Ag2BaS2Se2V [C2] by r2SCAN (remark: doubtful: it includes the strain energy of another functional's geometry) → mixing energy relative to BaAg2VS4 and BaAg2VSe4 in the I222 structure 4.381 meV/atom